When an adlayer of atomic N on Si-terminated CoSi2(111) (1.12 nm² cell) is calculated with RPBE//rev-vdW-DF2 (remark: not checked against measurements; the surface itself rearranges; at best metastable in rev-vdW-DF2; may be far too high, as forms that rebuild the surface were set aside), the mean formation energy per adsorbate (11.7 per nm², against N2(g)) is 0.14 eV and the mean formation energy per adsorbate (14.3 per nm², against N2(g)) is 0.24 eV.
We ran r²SCAN+rVV10 on rescaled rev-vdW-DF2 geometries on atomic S on the Al-terminated θ-CuAl2(001) surface (1.4 S atoms/nm², most stable site) (remark: the same calculation in rev-vdW-DF2 missed its lab check on pure metals) and found that its adsorption energy (S taken from gaseous H2S minus H2, negative if exothermic) is -2.41 eV.